Simulation summary

| compound | space group | case | expt. | method | result |
|---|---|---|---|---|---|
| HfO2: monoclinic HfO2 with 1 N and 1 O added, in charge state −1, structure 3fd321 | - | - | - | PBEsol | total energy change from the initial state -2.34 eV |
| Rh3Ir | Pmma, no. 51 | - | - | PBE | formation enthalpy 0.01 eV per atom |
| Th3Ga4 | P-4m2, no. 115 | - | - | PBE | mass density 9.47 g/cc; energy above the convex hull of competing phases 9 meV/atom; cohesive energy of the solid 4.76 eV per atom; total DOS at the Fermi energy 0.69 per eV per atom |
| CaAu2 | Imma, no. 74 | (011) surface plane | - | r2SCAN+rVV10 | electron work function 3.82 eV |
| ordered PbI1.5Br0.5 | P3m1, no. 156 | - | - | r2SCAN+rVV10 | mean atomic volume 40.5 Å³/atom |
| L21 Ni2ZrSn | - | (210) surface plane, non-spin-polarized | - | r2SCAN | γ_surf 1.81 J/m2 |
| TcO3F | P21, no. 4 | - | - | HSE06 | computed minimum vertical gap between the valence and conduction bands 3.66 eV |
| DyIrSi | Pnma, no. 62 | - | - | r2SCAN | formation enthalpy -1.16 eV per atom |
| Pt3Cu2Zn | P-3m1 | - | - | r2SCAN | mean atomic volume 13.6 Å³/atom |
| AcCBr | C2/m, no. 12 | - | - | optB86b-vdW | mass density 6.47 g/cc; total DOS at the Fermi energy 0.35 per eV per atom |
| PdS6Cl2 | Cmce, no. 64 | - | - | HSE06 | computed electronic band gap 1.81 eV |
| monoclinic As2Se3 | P21/c, no. 14 | - | density = 4.85 g/cm³ (monoclinic, single crystal, 293 K); As2Se3 (phase not stated): cohesive energy = 2.93 eV per atom (heats of formation) | r2SCAN+rVV10 | mass density 4.91 g/cc; energy above the convex hull of competing phases -34 meV/atom; cohesive energy of the solid 2.98 eV per atom |